Calculations on Ga substituting for Pb (site 1 of 3) in Pb3ZrTi2O9 in P4mm (1 in 6) with DFT (PBEsol) (remark: doubtful) yield a net magnetic moment of the simulation cell (spin only) of 0.377 μ_B and a max. atomic spin moment m_s of 0.147 μ_B.

With DFT (PBEsol), we obtain for the point defect H_F in VF2 in P42/mnm, #136 (+0.5% (001) epitaxial strain, dopant fraction 1/16) a net magnetic moment of the simulation cell (spin only) of 24 μ_B and a max. atomic spin moment m_s of 2.583 μ_B.

With DFT (PBEsol), we obtain for the point defect V_F^0 in alpha-AlF3 in R-3c, #167 (calculated in a cell of 32 atoms) a net magnetic moment of the simulation cell (spin only) of 1 μ_B and a max. atomic spin moment m_s of 0.100 μ_B.

With DFT (PBEsol), we obtain for the point defect P_O (site 4 of 4) in CuGaW2O8 in P2, #3 (substituted fraction x = 1/16) (remark: doubtful) a net magnetic moment of the simulation cell (spin only) of 1 μ_B and a max. atomic spin moment m_s of 0.352 μ_B.

Calculations on the point defect Bi_Sn in ZnSnO3 in R3c, #161 (substituted fraction x = 1/8) with DFT (PBE) (remark: doubtful) yield a net magnetic moment of the simulation cell (spin only) of 0.925 μ_B.

With revPBE, we obtain for a neutral Sc vacancy (site 1 of 2) in Sc4InGaN6 in C2/m (24-atom cell) (remark: doubtful) a net magnetic moment of the simulation cell (spin only) of 0.228 μ_B and a max. atomic spin moment m_s of 0.138 μ_B.

Calculations on the point defect Bi_S (site 1 of 4) in ZrSn3S4Se4 in P3m1, #156 (substituted fraction x = 1/12) with hybrid DFT (HSE06) (remark: doubtful) yield a net magnetic moment of the simulation cell (spin only) of 0.000 μ_B and a max. atomic spin moment m_s of 0.000 μ_B.

Calculations on the point defect Cd_Bi in demicheleite-(Br) (BiSBr) (substituted fraction x = 1/8) with r2SCAN+D3(BJ) yield a net magnetic moment of the simulation cell (spin only) of 0.999 μ_B and a max. atomic spin moment m_s of 0.379 μ_B.

With DFT (PBEsol), we obtain for a neutral Si vacancy (site 1 of 2) in GeSi3O8 in Immm (48-atom cell) (remark: doubtful: the moment doesn't fit the electron count, so bands are partly filled on this k-mesh) a net magnetic moment of the simulation cell (spin only) of 3.169 μ_B and a max. atomic spin moment m_s of 0.413 μ_B.

Calculations on the point defect V_Al^0 in ordered In0.5Ga0.25Al0.25As in Pmm2, #25 (calculated in a cell of 32 atoms) with DFT (LDA) (remark: doubtful: the moment doesn't fit the electron count, so bands are partly filled on this k-mesh) yield a net magnetic moment of the simulation cell (spin only) of 0.727 μ_B and a max. atomic spin moment m_s of 0.092 μ_B.

With RPBE, we obtain for the point defect La_i^0 in A-La2O3 (calculated in a cell of 30 atoms) (remark: doubtful: the moment doesn't fit the electron count, so bands are partly filled on this k-mesh) a net magnetic moment of the simulation cell (spin only) of 0.624 μ_B and a max. atomic spin moment m_s of 0.148 μ_B.

Calculations on the point defect Sc_Zr in ZrCoNiSi2 in I-4m2, #119 (substituted fraction x = 1/5) with DFT (PBEsol) (remark: doubtful) yield a net magnetic moment of the simulation cell (spin only) of 2.808 μ_B.